{"compound": "MgRu2Si2", "space_group": "P4/mbm, #127", "method": "DFT-r2SCAN", "V_zz(Mg) [×10²¹ V/m²]": 0.64, "Mg quadrupolar asymmetry parameter η_Q": 0.00, "magnitude of e²qQ/h at the Mg site [MHz]": 3.09, "frequency of the uppermost Mg NQR line [MHz]": 0.927, "V_zz(Ru) [×10²¹ V/m²]": -5.20, "Ru quadrupolar asymmetry parameter η_Q": 0.52}